Computed values

Q: What does PBEsol + transition-state theory with r2SCAN vibrations give for interstitial Si in ZrSi (Cmcm) (remark: the same calculation in r2SCAN missed its lab check on diffusion in compounds)?
A: The log10 of the defect's own diffusion coefficient in cm²/s at 300 °C (along a) is -14.6.

Q: What does scalar-relativistic LDA give for the C–Se pair (neutral atoms, isolated) (lowest electronic state found, classical scattering by the repulsive part of the potential, by centre-of-mass energy) (remark: not checked against measurements)?
A: The momentum-transfer cross section (at 100 eV) is 2.32 Å², the momentum-transfer cross section (at 300 eV) is 1.30 Å², the momentum-transfer cross section (at 1000 eV) is 0.591 Å² and the momentum-transfer cross section (at 3000 eV) is 0.249 Å².

Q: What does transition-state theory on r2SCAN+rVV10 (no better than guessing on published processes) give for the initial uptake of bis(2,4-dimethylpentadienyl)ruthenium with no inhibitor on pair of bare Ru(0001) and, as its reference, amorphous HfO2 with 6.7 OH/nm² (precursor at 10 Pa) (remark: this method missed its lab check on sticking probabilities; first steps on ideal surfaces, not a film's selectivity; one patch of a glass that a learned potential made; this approach missed its lab check on selectivity; uptake on HfO2 is rough; uptake on Ru(0001) may be too high)?
A: The log10 of the uptake rate on Ru(0001) over that on HfO2 (250 °C) is 6.3 and the log10 of the uptake rate on Ru(0001) over that on HfO2 (350 °C) is 6.1.

Q: What does ωB97X-D3(BJ) give for the transition state of the gas-phase protolysis Ir(acac)(CO)2 + HCl → IrCl(CO)2 + Hacac (singlet path; Hacac: acetylacetone (enol), acac: acetylacetonate)?
A: The Ir-O distance (breaking bond) is 2.08 Å, the Ir-O Mayer bond order (breaking bond) is 0.59, the H-Cl distance (breaking bond) is 1.58 Å, the H-Cl Mayer bond order (breaking bond) is 0.50, the Ir-Cl distance (forming bond) is 2.72 Å and the Ir-Cl Mayer bond order (forming bond) is 0.34.

Task: estimate the r2SCAN+rVV10//rev-vdW-DF2 result for a (213) slab of VAl3 (vanadium trialuminide) (No. 139) (outer planes as cut: Al/Al/Al/V at depths of 0.0/0.4/0.7/1.1 Å, axes: 3.8 × 3.8 × 8.3 Å) (remark: not checked against measurements).
Answer: work function 4.5 eV

Task: estimate the PBEsol result for the [11-2]-oriented open step edge on the (111) face of Al (aluminum) (No. 225) (unreconstructed, one layer high) (remark: the same calculation in r2SCAN+rVV10 missed its lab check; not converged with the slab's thickness or the k-mesh).
Answer: ratio of step energies (this one's per length to that of the A step (close-packed, with a square microfacet)) 1.07

Task: estimate the binary-encounter-Bethe (BEB) theory on Hartree-Fock orbitals with an ωB97M-V threshold result for gaseous WCp(CO)2 (name: dicarbonyl(cyclopentadienyl)tungsten) (remark: not checked against measurements; Hartree-Fock's electronic state may differ from DFT's; a ground state's spin is unsure).
Answer: electron-impact ionization rate coefficient (Maxwellian electrons, kT = 2 eV) 1.1e-15 m³/s, electron-impact ionization rate coefficient (Maxwellian electrons, kT = 3 eV) 6.1e-15 m³/s, electron-impact ionization rate coefficient (Maxwellian electrons, kT = 5 eV) 3.2e-14 m³/s and electron-impact ionization rate coefficient (Maxwellian electrons, kT = 10 eV) 1.5e-13 m³/s

Q: What does HSE06 ΔSCF on r2SCAN+rVV10 geometries give for a surface O atom (bonded to 3 Al; 3.7 Å below the adsorbate-free surface's top heavy atom) beside intact adsorbed AlMe3 on amorphous Al2O3 bearing 7.2 fluorine atoms per square nanometer (coverage 0.90 per nm²) (remark: its lab check passed, but had no case like this; one small patch, and a learned potential made the glass; the surface is metastable, as it has a lower form; partly dissociated, with a bond stretched by over 18%; at best metastable, as a reacted form is lower; a bond of the surface opens)?
A: The core-level O 1s binding energy (from the vacuum level of the adsorbate-free surface, calibrated to one measured line) is 537.47 eV and the core-level O 1s binding-energy shift (relative to the substrate's own line) is -0.25 eV.

Q: What does PBEsol give for Na and Ga co-doped wurtzite ZnO (8.33% and 8.33% of cation sites, respectively) (stress-free, one quasi-random Zn40Na4Ga4O48 cell) (remark: the same calculation in r2SCAN+rVV10 missed its lab check; the gap is narrow, which makes responses unsure)?
A: The optical permittivity perpendicular to c is 5.10 and the optical permittivity along c is 5.08.

Task: estimate the rev-vdW-DF2//r2SCAN+rVV10 result for β-phase Si3N4(0001) with 6.0 OH and 6.0 NH per square nanometre and F2 adsorbed on it (coverage 0.67 per nm², reacted: split into HF (with H from the surface, unbound) and F (on N), 1 F-F bond opened) (remark: not checked against measurements; the surface is metastable, as it has a lower form; other products may be lower).
Answer: reactive adsorption energy from the gas (negative if exothermic) -2.37 eV

Task: estimate the r2SCAN on r2SCAN+rVV10 geometries result for 4H-SiC(0001), with one OH on each top Si atom (remark: an idealized termination).
Answer: electronic dielectric constant (in the middle of a thin slab, along its normal) 6.6

Task: estimate the ωB97M-V/SMD//B3LYP-D4 with 12 explicit outer waters plus a DLPNO-CCSD(T) correction found without them result for the aqueous equilibrium [CdCl2(H2O)4] + Cl⁻ ⇌ [CdCl3(H2O)3]⁻ + H2O (remark: the same calculation in ωB97M-V/SMD missed its lab check; the method's mean absolute error on like measurements is 2.3 log units).
Answer: log10 of the binding constant at 25 °C 1.6

Task: estimate the PBEsol ΔSCF on r2SCAN+rVV10 geometries result for a C atom (in C7H19HfN2O; bonded to 3 H and N; 3.1 Å above the adsorbate-free surface's top heavy atom) of the adsorbed product of the step O-Hf(NEtMe)3* + MeOH → O-Hf(NEtMe)2(OMe)* + HNEtMe (earlier: Hf(NEtMe)4 binds at O-H and loses NEtMe as HNEtMe) on hydroxylated α-cristobalite SiO2(101) (single silanols, 4.9 OH/nm²) (coverage 0.61 per nm²) (remark: not checked against measurements; the product may have lower forms).
Answer: core-level C 1s binding-energy shift (relative to C bonded to 3 H and N in gaseous Hf(NEtMe)4) 0.36 eV

Task: estimate the r2SCAN+rVV10 result for a freestanding (001)-oriented ZrO2 thin film 6 cation layers thick, cut from the ferroelectric orthorhombic Pca2_1 phase (polar axis c, with 4 H2O taken up on each face per 27 Å² cell, faces named by its polarization as cut) (remark: not checked against measurements; the film left that phase as it relaxed, and what it became depends on the search; some molecules are loosely bound and turn easily; sensitive to the arrangement of H; the k-mesh can miss a band edge).
Answer: ionisation energy (polarization's positive face) 5.40 eV, ionisation energy (polarization's negative face) 6.91 eV, electron affinity (polarization's positive face) 1.08 eV, electron affinity (polarization's negative face) 2.59 eV and calculated band gap (counting any surface states) 4.3 eV

Task: estimate the r2SCAN result for an O atom (bonded to 3 In and 1 Zn at 2.01 to 2.41 Å) in amorphous In-Ga-Zn oxide (In:Ga:Zn = 4:1:1) (defect-free, quenched sample 1) (remark: such values missed their lab check; a learned potential made the glass).
Answer: quadrupole coupling C_Q of ¹⁷O 1.55 MHz and field-gradient asymmetry η 0.88

Task: estimate the r2SCAN on HSE06 geometries result for Sb on Si's site next to a vacancy of Si in diamond cubic Si (Fd-3m) (charge 0, spin 1/2, about Cs symmetry, nucleus: Si with 3 Si at 2.34 to 2.35 Å and 1 Sb at 2.59 Å, 6.02 Å from the atom with the most spin) (remark: the ground state is unsure).
Answer: net spin on the atom (in its Voronoi cell) 0.041 electrons